With r2SCAN meta-GGA, we obtain for Ag2MnV2Se6 (C2/m, No. 12) a states at the Fermi level of 0.097 per eV per atom.
With r2SCAN meta-GGA, we obtain for Sr3La (P6_3/mmc, No. 194) a states at the Fermi level of 1.41 per eV per atom.
Calculations on YNi4Cu8 (I4/mmm, No. 139) with r2SCAN meta-GGA yield a states at the Fermi level of 0.48 per eV per atom.
With r2SCAN meta-GGA, we obtain for Cu7O4(TeO4)2(SO4)2 (P-1, No. 2) a states at the Fermi level of 0.19 per eV per atom.
With r2SCAN meta-GGA, we obtain for Sc5Zn4In (P4/mmm, No. 123) a states at the Fermi level of 0.63 per eV per atom.
With r2SCAN meta-GGA, we obtain for Ni3MoTe4 (P-43m, No. 215) a states at the Fermi level of 0.67 per eV per atom.
Calculations on Hf2Co3CuAl2 (P3m1, No. 156) with r2SCAN meta-GGA yield a states at the Fermi level of 0.53 per eV per atom.
With r2SCAN meta-GGA, we obtain for V5W2Mo4 (C2/m, No. 12) a states at the Fermi level of 0.70 per eV per atom.
With r2SCAN meta-GGA, we obtain for CrFeSb4 (P2/m, No. 10) a states at the Fermi level of 0.53 per eV per atom.
With r2SCAN meta-GGA, we obtain for SrLaZn2 (P4/mmm, No. 123) a states at the Fermi level of 0.65 per eV per atom.
Calculations on Mg3TaRh4 (Pmmm, No. 47) with r2SCAN meta-GGA yield a states at the Fermi level of 0.34 per eV per atom.
With r2SCAN meta-GGA, we obtain for Ta32N3 (P2/m) a states at the Fermi level of 0.86 per eV per atom.